DFT results

At the DFT-HSE06 level, cubic Ba2MnS6U in Fm-3m, #225 (remark: doubtful: it includes the strain energy of another functional's geometry) shows a formation energy from the elements of -1.73 eV per atom.

At the PET-OMat-S (machine-learned potential) level, orthorhombic Ga5NiPdSr in Imm2, #44 shows a lowest zone-centre optic mode frequency (negative when imaginary) of 54.51 cm-1.

At the GAM level, tetragonal Au4Si in P4/nmm, #129 (remark: doubtful: it includes the strain energy of another functional's geometry) shows a formation energy from the elements of 0.05 eV per atom.

At the BEEF-vdW level, tetragonal Ag4Fe11MnNi2Pd2 in I4mm, #107 shows a net magnetic moment μ of 1.72 μB/atom.

At the DFT-PBEsol level, orthorhombic AsLa2Te in Cmme, #67 shows a ΘD (elastic) of 244.6 K.

At the SG4 level, trigonal Ge2In2O5 in P-3m1, #164 (remark: doubtful: the gap is so narrow that the bands may be crossed or inverted) shows a calculated bandgap energy of 0.14 eV.

According to r²SCAN+rVV10, rhombohedral NbS3Se3Sn2 in R3, #146 (P = 6 GPa) has a volume strain εV of -12.05 %.

At the DFT-r2SCAN level, monoclinic S3Se3Y2Zr2 in Pm, #6 shows a crystal density of 4.487 g/cm3, an average nearest-neighbor distance ⟨dNN⟩ of 2.673 Å, an a of 6.631 Å, a unit-cell parameter b of 6.606 Å, a lattice parameter c of 6.699 Å and a ∠(a, c) of the conventional cell of 119.0 degrees.

At the DFT-r2SCAN level, NiAu2In2 in P-3m1 shows an electronic density of states near the Fermi level (within about 0.2 eV) of 0.504 states/eV per atom.

According to DFT-PBEsol, orthorhombic Fe4PdPt3 in Pmmm, #47 has a net magnetic moment μ of 1.62 μB/atom.

At the DFT (LDA) level, tetragonal BaCuMg in P4/nmm, #129 shows an electronic density of states near the Fermi level (within about 0.2 eV) of 0.733 states/eV per atom.

At the PET-OMat-S (machine-learned potential) level, tetragonal CoTa2Zn in P4/mmm, #123 shows a G_Hill of 54.53 GPa, a modulus of elasticity (Hill average) of 147.2 GPa, an elastic constant C11 of 216.1 GPa, an elastic constant C12 of 120.0 GPa, an elastic constant C13 of 144.9 GPa and an elastic constant C33 of 227.1 GPa.

According to HSE06+D3, hcp Ar in P63/mmc has a calculated minimum direct band gap of 10.20 eV, a G_Hill of 1.27 GPa, a modulus of elasticity (Hill average) of 3.27 GPa, an elastic constant C11 of 4.45 GPa, an elastic constant C12 of 1.87 GPa and an elastic constant C13 of 1.37 GPa. In experiments on Ar (fcc, Fm-3m), the band gap is 14.2 eV. In experiments on Ar (solid, Fm-3m), the shear modulus is 1 GPa (76.8 K, Hill average of single-crystal elastic constants) and the Young's modulus is 3.5 GPa (0 K).

At the HSEsol level, tetragonal AsBaMn in P4/nmm, #129 (P = 4.5 GPa) (remark: doubtful: it relaxed to a cell whose proportions differ from the given one's by over 8%) shows a calculated bandgap energy of 0.00 eV.

At the BEEF-vdW level, Mg6MnO8 in Fm-3m (+0.5% uniaxial strain along [001]) shows an average volume per atom of 10.2 Å³/atom.

At the DFT-PBEsol level, Co5CuAl4 in P4/mmm shows an average volume per atom of 11.2 Å³/atom.

According to PET-OMat-S (machine-learned potential), Mg2ScNi9 in R-3m has a bulk modulus B of 143 GPa.

According to DFT-HSE06, W has an electronic density of states near the Fermi level (within about 0.4 eV) of 0.360 states/eV per atom.

According to HSE06+D3(BJ), triclinic C16H12N2O8PtS4 in P-1, #2 (P = 6 GPa) (remark: doubtful: the cell isn't fully relaxed) has an electron effective mass m* of 1.03 mₑ.

At the DFT-PBEsol level, monoclinic Pt2Se5TeZr in Cm, #8 shows a crystal density of 7.779 g/cm3, an average nearest-neighbor distance ⟨dNN⟩ of 2.536 Å, an a of 6.307 Å, a unit-cell parameter b of 11.04 Å, a lattice parameter c of 6.448 Å and a ∠(a, c) of the conventional cell of 107.4 degrees.

According to DFT-r2SCAN, SbB2NAs2 in Imm2 (at 3 GPa) has an electronic density of states near the Fermi level (within about 0.2 eV) of 0.219 states/eV per atom.

According to TM, tetragonal Nb2Si2Ta in P4/mbm, #127 has an electronic density of states near the Fermi level (within about 0.2 eV) of 0.608 states/eV per atom.

According to PET-MAD-S 1.6 (machine-learned potential), orthorhombic BiSc2Te3Y2 in Cmmm, #65 has an average volume per atom of 28.0 Å³/atom.

At the r²SCAN+D3(BJ) level, BaO4 in P2/m shows an average distance from the Ba site to its 10 nearest neighbors of 2.807 Å.

At the DFT-HSE06 level, CsAgS3 in C2/c (+2% biaxial strain in the (001) plane, other dimensions held) shows an electron effective mass m* of 0.59 mₑ.

According to DFT-HSE06, hexagonal Cu3Nb2Ru in P63/mmc, #194 has a formation energy from the elements of 0.09 eV per atom.

According to DFT-r2SCAN, orthorhombic Al5NiTaW in Pmm2, #25 has an electronic density of states near the Fermi level (within about 0.2 eV) of 0.448 states/eV per atom, a G_Hill of 98.32 GPa, a modulus of elasticity (Hill average) of 244.8 GPa, a Poisson's ratio from the Hill-averaged bulk and shear moduli of 0.245, a longitudinal wave velocity of the polycrystalline aggregate of 6.069 km/s and a polycrystalline transverse sound velocity of 3.529 km/s.

At the DFT-PBEsol level, rhombohedral Ba6Mo2N6O in R-3, #148 shows a ΘD (elastic) of 248.6 K.

At the DFT-r2SCAN level, cubic GeIrMnMo in F-43m, #216 (remark: doubtful) shows a formation energy from the elements of -0.25 eV per atom.

At the DFT-PBEsol level, tetragonal InPd7 in I4/mmm, #139 shows an average volume per atom of 15.1 Å³/atom.

According to DFT-PBEsol, SrCu3Ge4O12 in Im-3 has a net magnetic moment μ of 0.15 μB/atom.

According to DFT-PBEsol, hexagonal CoMn5 in P-62m, #189 has an electronic density of states near the Fermi level (within about 0.2 eV) of 1.208 states/eV per atom.